Simulation summary

Task: estimate the vdW-DF3-opt1 result for hexagonal YSeF (yttrium selenide fluoride) (#194).
Answer: computed VBM–CBM gap 1.81 eV

Q: What does PBEsol give for the (0 1 0) orthorhombic SnHfGe2O8 surface (#44) (9.9 Å slab)?
A: The CBM depth below vacuum is 5.55 eV.

Q: What does r2SCAN give for CoPt4Ni2Cu (P4mm)?
A: The density of electronic states g(E) within roughly 0.4 eV on either side of the Fermi level is 0.878 states/eV per atom, the spin polarisation near the Fermi level is -52.95 % and the maximum site-projected spin moment is 2.163 μB.

Q: What does r2SCAN give for a neutral iron vacancy (V_Fe) in trigonal Fe2ScBa3O9 (#164) (relative to the pure elements, supercell of 30 atoms)?
A: The formation enthalpy is 8.12 eV.

Q: What does GW (G0W0 from HSE06) give for hexagonal CrLiRbO4 (#173)?
A: The computed width of the largest electronic gap close to EF is 6.378 eV and the computed occupied-unoccupied gap is 6.378 eV.

Q: What does BLYP give for the neutral palladium self-interstitial (Pd_i) in trigonal PdBaSbO6 (#149) (27-atom supercell)?
A: The density of electronic states g(E) within roughly 0.4 eV on either side of the Fermi level is 0.109 states/eV per atom.

Task: estimate the r2SCAN result for tetragonal Sn2ZnPt9 (#123).
Answer: unit-cell parameter a 3.981 angstrom and c 11.94 angstrom

Q: What does r2SCAN give for a sheet of MnSnS4?
A: The maximum site-projected spin moment is 3.205 μB.

Task: estimate the PBEsol result for Hf substituting for Zr in ZrTa3C4 (Pmmm) (1 in 4).
Answer: ΔE_sub -0.15 eV

Task: estimate the PBEsol result for the (1 1 0) tetragonal Pt2BaAs surface (#122) (5.5 Å slab).
Answer: density of electronic states g(E) within roughly 0.2 eV on either side of the Fermi level 0.419 states/eV per atom

Task: estimate the HISS+SOC result for Sc6TeSe (Amm2).
Answer: cell volume per atom 22.5 Å^3/atom

Q: What does MS0 give for monoclinic Mn2PbI6 (#12) (remark: doubtful: it includes the strain energy of another functional's geometry)?
A: The formation energy per atom is -0.76 eV/atom.

Task: estimate the r2SCAN+SOC result for cadmium substituting for aluminum (Cd_Al) in tetragonal Al4Ni3Pt (#139) (sublattice concentration 1/16).
Answer: density of electronic states g(E) within roughly 0.4 eV on either side of the Fermi level 0.440 states/eV per atom

Task: estimate the HSE06 result for the (0 0 1) orthorhombic Pd4BaB surface (#62) (17.9 Å slab).
Answer: density of electronic states g(E) within roughly 0.2 eV on either side of the Fermi level 0.211 states/eV per atom

Q: What does optPBE-vdW give for the (1 1 0) tetragonal MgCa2Ba surface (#99) (5.8 Å slab) (remark: doubtful: it includes the strain energy of another functional's geometry)?
A: The surface energy is 0.46 J/m².

Q: What does PBEsol give for a slab model of the (110) surface of Al2MnV (thickness ~12 Å, Si replacing the outermost Al atoms) (remark: doubtful)?
A: The work function Φ is 4.48 eV.

Q: What does r2SCAN give for a neutral phosphorus-on-gallium antisite defect (P_Ga) (site 1 of 4) in rhombohedral Ga6PAs5 (#146) (24-atom supercell)?
A: The average outward movement of the atoms coordinating the defect site is 0.062 angstrom and the largest host-atom relaxation distance is 0.080 angstrom.

Task: estimate the r2SCAN+SOC result for Ba5Ga5Si (P-6m2).
Answer: density of electronic states g(E) within roughly 0.4 eV on either side of the Fermi level 0.384 states/eV per atom

Task: estimate the SG4 result for the (0 1 0) orthorhombic Ag2K2GeSe4 surface (#70) (13.7 Å slab).
Answer: computed VBM–CBM gap 1.36 eV
As measured, bulk Ag2K2GeSe4 (orthorhombic) has a band gap of 2.0 eV.

Q: What does r2SCAN+rVV10 give for the (0 1 0) orthorhombic CrLaS3 surface (#62) (7.5 Å slab)?
A: The CBM depth below vacuum is 5.04 eV.

Q: What does HISS give for the (1 0 0) orthorhombic HgCd2Te3 surface (#31) (4.6 Å slab) (remark: doubtful: it includes the strain energy of another functional's geometry)?
A: The surface energy is 0.19 J/m².

Task: estimate the r2SCAN+rVV10 result for rhenium substituting for cobalt (Re_Co) in B2 cobalt monosilicide (sublattice concentration 1/16).
Answer: density of electronic states g(E) within roughly 0.4 eV on either side of the Fermi level 0.348 states/eV per atom, spin polarisation near the Fermi level -31.12 %, M_tot per cell 13.3 μB and maximum site-projected spin moment 0.989 μB

Q: What does HISS give for the (0 1 0) monoclinic Cd2BaK2Te4 surface (#12) (4.6 Å slab) (remark: doubtful: it includes the strain energy of another functional's geometry)?
A: The surface energy is 0.26 J/m².

Task: estimate the PBEsol result for orthorhombic ordered Pt3Ge1.5Si0.5 (#38).
Answer: lowest zone-center optical phonon frequency (negative if imaginary) 56.72 cm^-1